DFT results

crystal & space group & case & theory & remark & net spin moment [μB per atom] \\
\hline
H₆LiMnRb₂ & P3̄m1, trigonal & - & rSCAN & - & 0.20 \\
Mg2OsRuO8 & P2 & - & DFT (r2SCAN) & doubtful & 0.16 \\
Cr₂Mg₂O₇ & C2/m, monoclinic & - & LDA+U+SOC & - & 0.18 \\
V2CdBr6 & C2/m & - & r2SCAN+D3(BJ)-ATM & not the ground state & 0.67 \\
Ca4MnHgO6 & C2/m & - & TASK & - & 0.42 \\
ordered Mn₃Si₀.₂₅Ge₀.₇₅ & Pm3̄m, cubic & - & hybrid DFT (HSE06) & - & 3.07 \\
Ca4RuO6 & R-3c & - & v2-sregTM & - & 0.18 \\
Se₄V₃ & C2/m, monoclinic & - & MS-PBEl & - & 0.63 \\
Mn2Fe4GeGa & Amm2 & - & MS-PBEl & - & 1.22 \\
LaCoNiP2 & I-4m2 & - & BEEF-vdW & - & 0.26 \\
CoFe₈ & I4/mmm, tetragonal & (100)-oriented surface, d_slab = 8.4 Å & DFT-PBEsol & - & 2.50 \\
ordered Hf₀.₅Zr₀.₅Ag & - & (110) thin film, ~7 Å thick, outermost Zr replaced by Ti & DFT (r2SCAN) & - & 0.31 \\
half-Heusler MnRhSb & - & (110)-oriented surface, d_slab = 4.2 Å & PBEsol+SOC & - & 1.36 \\
Co₂Cu₃Ni & P3m1, trigonal & - & MS0 & - & 0.71 \\
CrPd₄ & - & (001) thin film, ~8 Å thick, outermost Cr replaced by Mo & DFT (r2SCAN) & doubtful & 0.32 \\
FeCr2Se4 & C2/m & (110) surface, 13.6 Å film & DFT (LDA) & - & 1.03 \\
tetragonal Fe2B & I4/mcm & (101) surface, 4.8 Å film & DFT-PBEsol & - & 1.38 \\
MgMnO₆Sc₂ & R3̄, rhombohedral & - & DFT (LDA) & - & 0.30 \\
AsCo₂LaN & Cmcm, orthorhombic & (100)-oriented surface, d_slab = 3.7 Å & hybrid DFT (HSE06) & - & 0.86 \\
Fe₂IrZr₃ & P4/mmm, tetragonal & - & DFT (LDA) & - & 0.16 \\
La2ZnVO6 & R-3 & (11-20) surface, 8.4 Å film & HSE12 & - & 0.10 \\
S₄SnV & Pmn2₁, orthorhombic & 2D slab, 1 layer thick & HISS & - & 0.17 \\
VPt3S4Se4 & Pm & - & r2SCAN+D3(BJ) & - & 0.08 \\
FeLaMnSi₂ & I4̄m2, tetragonal & (100)-oriented surface, d_slab = 5.9 Å & HSEsol & - & 1.30 \\